Simulation summary

ZrAl3-type Pd₃Tl (I4/mmm), DFT-r2SCAN optimised crystal structure / r2SCAN / mean Fermi velocity: 5.58 ×10⁵ m/s
D019 MoRh₃ (P6₃/mmc), DFT-r2SCAN optimised crystal structure / LAK / mean Fermi velocity: 4.35 ×10⁵ m/s
YAu₂ (I4/mmm), DFT-r2SCAN optimised crystal structure / r2SCAN + spin-orbit coupling / mean Fermi velocity: 7.57 ×10⁵ m/s
L1₂-ordered Pt₃Ag, DFT-r2SCAN optimised crystal structure / HSE06 / mean Fermi velocity: 7.52 ×10⁵ m/s
CaAu₂ (Imma), r2SCAN-relaxed structure, a < b < c / PBEsol / mean Fermi velocity: 8.74 ×10⁵ m/s
orthorhombic CuS (Cmcm), r2SCAN-relaxed structure, a < b < c / PBEsol / mean Fermi velocity: 5.17 ×10⁵ m/s
Pd₅InSe (P4/mmm), DFT-r2SCAN optimised crystal structure / r2SCAN / mean Fermi velocity: 4.43 ×10⁵ m/s
Lu₂Au₂In (P4/mbm), DFT-r2SCAN optimised crystal structure / LAK / mean Fermi velocity: 6.41 ×10⁵ m/s
LaPt₅ (P6/mmm), DFT-r2SCAN optimised crystal structure / HSE06 / mean Fermi velocity: 6.51 ×10⁵ m/s
Li₇Pb₂ (P3̄m1), DFT-r2SCAN optimised crystal structure / PBEsol / mean Fermi velocity: 6.73 ×10⁵ m/s
LuPt (Pnma), r²SCAN geometry, b < c < a setting / HSE06 / mean Fermi velocity: 6.38 ×10⁵ m/s
B20 ReSi, DFT-r2SCAN optimised crystal structure / r2SCAN + spin-orbit coupling / mean Fermi velocity: 3.12 ×10⁵ m/s
YCuP₂ (P4/nmm), DFT-r2SCAN optimised crystal structure / LAK / mean Fermi velocity: 10.8 ×10⁵ m/s
HfOsSi (P6̄2m), DFT-r2SCAN optimised crystal structure / LAK / mean Fermi velocity: 5.76 ×10⁵ m/s
L12 NbZn₃, DFT-r2SCAN optimised crystal structure / PBEsol / mean Fermi velocity: 6.22 ×10⁵ m/s
MgHg (Pm-3m), r2SCAN structure / HSE06 / mean Fermi velocity: 17.0 ×10⁵ m/s